With LAK on r2SCAN geometries, we obtain for an O atom (bonded to 2 Ga and 2 Zn at 1.87 to 2.27 Å) in InGaZnO$_4$ in a low-density amorphous state at 5.24 g/cm³ (quenched, defect-free, sample ID 6) (remark: such values missed their lab check; a learned potential made the glass) a ¹⁷O C_Q of 4.31 MHz.